| Crystal | Space group | System | Functional | Remark | Result |
|---|---|---|---|---|---|
| InAs (F-43m) with S on 6.25% of the As sites (1.1×10²¹ cm⁻³) | - | periodic array of neutral dopants, at the undoped r2SCAN+rVV10 lattice, no spin-orbit coupling | r2SCAN meta-GGA | the same calculation in HSE06 missed its lab check; the sampled k-points may miss some valleys | height of the Fermi level above the valence band top 1.513 eV; energy upshift ΔE of the fundamental absorption edge 1.504 eV; m*$_{opt}$ (electrons) 0.258 m_0; Drude plasma frequency 2.44 eV |
| the reaction Ir(EtCp)(CO)* → Ir(EtCp)* + CO* on Ir(111) | - | - | harmonic transition-state theory on rev-vdW-DF2 | this method missed its lab check on barriers | log10(k$_{1}$/s⁻¹), forward step, T = 200 °C 12.0; log10(k$_{1}$/s⁻¹), forward step, T = 300 °C 12.1; log10(k$_{1}$/s⁻¹), forward step, T = 400 °C 12.2; log₁₀(k_−1/s⁻¹), reverse step, per site with θ = 1 for each reacting adsorbate, T = 300 °C 8.9 |
| clean Cu(111) surface versus an a-HfO$_{2}$ surface with 6.7 OH groups per nm² | - | initial uptake of (cyclopentadienyl)tris(dimethylamido)hafnium after the inhibitor methanesulfonic acid (100 Pa; a full layer wherever it stays), precursor at 10 Pa | transition-state theory on rev-vdW-DF2//r2SCAN+rVV10 (no better than guessing on published processes) | this method missed its lab check on sticking probabilities; first steps on ideal surfaces, not a film's selectivity; one patch of a glass that a learned potential made; the limits are for a further step that takes 1 s or no time; this approach missed its lab check on selectivity; uptake on Cu(111) is rough; uptake on HfO2 is rough | lower limit of log10 r$_{uptake}$(Cu(111)) − log10 r$_{uptake}$(HfO$_{2}$) at 150 °C 6.3; maximum log10 ratio of uptake rates, Cu(111) over HfO$_{2}$, at 150 °C (upper bound) 7.5 |
| the gas-phase reaction La(acac)3 → La(acac)2 + acac | - | acac: acetylacetonato | PBE0-D3(BJ) | not checked against measurements | BDE_298 466.5 kJ mol⁻¹; reaction entropy at 298 K and 1 bar 199 J/(mol K) |
| amorphous Si$_{3}$N$_{4}$ with 4.3×10¹⁴ cm⁻² NH$_{2}$ and 4.3×10¹⁴ cm⁻² NH | - | reaction Mo(CO)6 → Mo(CO)5* + CO at a full inhibitor layer of acetylacetone (enol) (bound by Hacac + NH2* → C5H7O2* + NH3; 3.4 per nm²), 1.16 nm² cell | optB88-vdW//r2SCAN+rVV10 | not checked against measurements; from a constrained structure, not a true saddle; its edge-sharing tetrahedra may be unusually reactive; one patch of a glass that a learned potential made; the slab has a lower form | transition-state level, with the zero of energy at the separated reactants 5.52 eV; activation barrier from the adsorbed state 6.14 eV; ΔE$_{TS}$, inhibited minus uninhibited surface, each at its best site 5.09 eV |
| [CrCl$_{4}$(H$_{2}$O)$_{2}$]⁻(aq) | - | octahedral, quartet | ωB97M-V/SMD//B3LYP-D4 with no outer waters | - | q$_{IAO}$(Cr) 1.25 e; average IAO charge per Cl ligand -0.63 e; average IAO charge per water ligand 0.14 e; max q$_{IAO}$(H) 0.430 e; electron spin population at the chromium centre 2.98 |
| amorphous Si$_{42}$C$_{10}$O$_{64}$ cell representing H-free SiOC with 9 at.% C | - | one CO molecule, at one cell's lowest site, centred 3.41 Å from the nearest atom of the undisturbed glass, closest contact O to O 3.17 Å | r2SCAN+rVV10 | not checked against measurements; the glass is a bond-switching model; for the intact gas, which may also react with the glass | E$_{sol}$ (vs. free gas, < 0 if bound) -0.35 eV; zero-point correction to the dissolution energy 0.03 eV |
| CHOH on CsCl-type RuSi(110) terminated by both Ru and Si | - | - | r2SCAN+rVV10//rev-vdW-DF2 | the same calculation in rev-vdW-DF2 missed its lab check | formation energy referenced to gas-phase CH$_{4}$, H$_{2}$O and H$_{2}$ 1.82 eV |
| clean Mo(110) | - | reaction AlEt3 → C6H14Al* + H* (by C-H scission; AlEt3 = triethylaluminium) at a full inhibitor layer of butanethiol (bound by BuSH → C4H9S* + ½ H2; 5.9 per nm²), 1.54 nm² cell, gas at 10 Pa | transition-state theory on rev-vdW-DF2//r2SCAN+rVV10 | not checked against measurements; a structure isn't fully relaxed; from a constrained structure, not a true saddle; the final products' energy is unknown; the inhibitors move aside, over an unknown barrier; with estimated vibrations | log10 of the net turnover frequency in s⁻¹ at 150 °C, neglecting competing reactions -34.5; log10 of the net turnover frequency in s⁻¹ at 250 °C, neglecting competing reactions -28.5; log10 of the net turnover frequency in s⁻¹ at 350 °C, neglecting competing reactions -24.3 |
| amorphous Al2O3 with 7.2 F per nm² | - | reaction Al(C2H5)* + F* + C2H6(g) → Al(C2H5)2* + HF(g) at a top Al atom (originally bonded to 2 O and 2 F), 1.11 nm² cell | RPBE//r2SCAN+rVV10 | not checked against measurements; a state may be metastable; one patch of a glass that a learned potential made; the surface is metastable, as it has a lower form | ΔE$_{rxn}$ for the ligand-uptake step 2.31 eV |
| ruthenium (0001) bearing a complete H adlayer in the fcc positions | - | surface Ru atom (bonded to 2 H and 9 Ru, and to N of the adsorbate; 0.1 Å above the adsorbate-free surface's top heavy atom) beside reacted NH2 (turned into NH3 (with H from the slab, on Ru)), coverage 0.99 per nm² | r2SCAN ΔSCF on r2SCAN+rVV10 geometries | other products may be lower | E$_{B}$(Ru 3d5/2) (E$_{F}$ = 0, calibrated to one experimental line) 279.97 eV; Ru 3d5/2 core-level shift with respect to the substrate line -0.02 eV; Ru 3d5/2 BE shift from the substrate line (initial-state part only) 0.02 eV; relaxation contribution to the Ru 3d5/2 chemical shift with respect to the substrate peak -0.04 eV |
| clean Co(0001) | - | C atom (in C2H5; bonded to 2 H and C, and to 3 Co of the surface) of reacted AlEt3 (split into C4H10Al (on Co) and C2H5 (on Co)), coverage 1.19 per nm² | PBEsol ΔSCF on r2SCAN+rVV10 geometries | not checked against measurements; other products may be lower | core-level C 1s binding-energy shift (relative to C bonded to 2 H, C and Al in gaseous AlEt3, after adding the adsorbate-free surface's work function) -0.07 eV |
| monolayer MoS2, after adsorbing 11.5 Cl per nm² | - | reaction 1/2 Cl2(g) → Cl(surface), 1.40 nm² cell | rev-vdW-DF2//r2SCAN+rVV10 | not checked against measurements; a rebuilt layer, which a real surface needn't reach | ΔE$_{r}$ averaged over coverage from 0 to this value 0.01 eV; mean energy change of the reaction on going from 8.6 nm⁻² to this coverage -0.21 eV |
| glassy In$_{2}$O$_{3}$ | - | O atom (bonded to 3 In at 2.04 to 2.10 Å) (the 3rd highest in coupling of 3 such), defect-free, quenched sample 1 | r2SCAN meta-GGA | such values missed their lab check; a learned potential made the glass | C_Q (e²qQ/h) of ¹⁷O 3.55 MHz; η (EFG) 0.15 |
| orthorhombic Ni$_{2}$Si | #62 | V$_{\mathrm{Si}}$ | GGA-PBEsol | the same calculation in r2SCAN missed its lab check on diffusion in compounds; a lower path may exist | migration barrier along the a axis 2.25 eV; activation energy for diffusion along a (formation + migration), stoichiometric crystal at 300 °C 3.38 eV; migration energy along the c axis 2.34 eV; Q∥c (formation plus migration), stoichiometric crystal at 300 °C 3.47 eV |
| clean TiN (100) facet | - | reaction MoCl5 → MoCl4* + Cl* at a full inhibitor layer of ethanol (bound by EtOH → C2H5O* + ½ H2; 6.7 per nm²), 1.78 nm² cell | optB88-vdW//r2SCAN+rVV10 | not checked against measurements; a product has no bond to the surface, and might desorb | reaction energy from the separated reactants to the adsorbed products -1.41 eV |